ωB97X-D3(BJ) run on InF₃ + AlI₃ → InF₂I + AlFI₂ (gas-phase ligand exchange) finished: In-I distance (new bond in the first product) = 2.56 Å, In-I Mayer bond order (new bond in the first product) = 1.17, Hirshfeld charge on the In in the first product = 0.76 e, Al-F distance (new bond in the second product) = 1.64 Å, Al-F Mayer bond order (new bond in the second product) = 1.14, Hirshfeld charge on the Al in the second product = 0.50 e